Calculated properties

According to sX-LDA, Al2 Ge2 O7 (C2/c) has a computed E_gap of 5.37 eV.

According to GFN1-xTB (tight binding), wurtzite BP (strained +6.75% in shear between [1-100] and [11-20]) has a computed E_gap of 1.94 eV. Measurements on unstrained BP (phase not stated) find a band gap of 2.1 eV (indirect, approximate).

At the r2SCAN level, Ba4 Bi1 O6 (R-3c) (ε_biax = -1.2% in the (10-10) plane) shows a computed E_gap of 0.00 eV.

According to HSE06, Cd4 Hg1 Te6 Zn1 (P3m1) has a computed E_gap of 1.07 eV.

According to HSE06, Mn1 O6 Sr2 W1 (P21/c) (remark: not the ground state) has a computed E_gap of 2.54 eV.

According to HISS, Al3 S4 (C2/m) has a computed E_gap of 0.00 eV.

According to rSCAN, Bi2 Ca1 O6 Sn1 (P-6m2) has a computed E_gap of 1.22 eV.

According to optB88-vdW, Mo2 V5 (I4/mmm) has a computed E_gap of 0.00 eV.

According to r2SCAN, Hf6 Pb2 Rh1 (P-62m) (+1% uniaxial deformation along [0001]) has a computed E_gap of 0.00 eV.

At the DSH level, Cd3 Mg1 S6 Zn2 (P3m1) (at the lattice parameters of MgCd3Zn2Se6) shows a computed E_gap of 2.64 eV.

At the SOGGA11-X level, Au3 P1 Se4 (Pmn21) shows a computed E_gap of 2.21 eV.

According to LDA, Al1 Ga2 N3 Zr6 (C2/m) has a computed E_gap of 0.00 eV.

At the PBEsol level, AgAuBi8 (C222) shows a computed E_gap of 0.00 eV.

At the LDA level, famatinite (Cu3SbS4) (+0.8% uniaxial deformation along [110]) shows a computed E_gap of 0.00 eV. As measured, unstrained Cu3SbS4 (famatinite, I-42m) has a band gap of 0.74 eV (298 K).

At the HSE06 level, ordered PdCoSi0.75Ge0.25 (Pm) shows a computed E_gap of 0.00 eV.

At the PBEsol+DMFT level, Co1 Cu1 Ir1 W1 (F-43m) (4 GPa) shows a computed E_gap of 0.00 eV.

At the WC level, Rb2KAu3Bi2 (R-3m) (+1.5% shear strain between [0001] and [11-20]) shows a computed E_gap of 1.08 eV.

According to PBEsol, N2 Ti1 V1 (R-3m) (+1.2% uniaxial deformation along [11-20]) has a computed E_gap of 0.00 eV.

According to HSE06, Mg6CdAl (P4/mmm) (on the lattice of Mg6InAl) has a computed E_gap of 0.00 eV.

According to HSE06+D3(BJ), Al3 B1 N2 Sb2 (Pm) has a computed E_gap of 0.00 eV.

According to PBEsol, NaSr3Ta2O9 (P-3m1) has a computed E_gap of 0.00 eV.

According to r2SCAN, Au1 Ge2 Pd8 (C2/m) (ε_biax = +1.5% in the (001) plane) has a computed E_gap of 0.00 eV.

According to HSE06, Cs2 Sc1 Te4 Y1 (P-3m1) has a computed E_gap of 1.87 eV.

At the TM level, Ni3 P4 Pd1 Ti2 Zr1 (Pm) (ε_biax = +3% in the (001) plane) shows a computed E_gap of 0.00 eV.

According to HSEsol, Cu4ZnCdSn2S8 (C2) (-1% biaxial strain in the (001) plane) has a computed E_gap of 1.30 eV.

At the LDA level, scheelite-type BaWO4 (I41/a) (+1% biaxial strain in the (100) plane) shows a computed E_gap of 4.64 eV.

According to rev-vdW-DF2+U, ordered ZnAlSi0.5Ge0.5O4F (C2) has a computed E_gap of 3.46 eV.

According to PBEsol+DMFT, Ni8 V1 (I4/mmm) has a computed E_gap of 0.00 eV.

At the r2SCAN-L level, Ge1 Mn2 W1 (P4/mmm) (ε_biax = +0.75% in the (001) plane) shows a computed E_gap of 0.00 eV.

At the HSE12 level, cubic Laves phase PuPt2 shows a computed E_gap of 0.00 eV. When it is measured, the band gap is 0 eV (MgCu2 type, metallic, no gap).

At the M06-SX level, Pd2SeS3 (P21) (-1.6% biaxial strain in the (001) plane) shows a computed E_gap of 1.53 eV.

According to HSE06, Hg7 S1 Te6 (I-4m2) has a computed E_gap of 0.00 eV.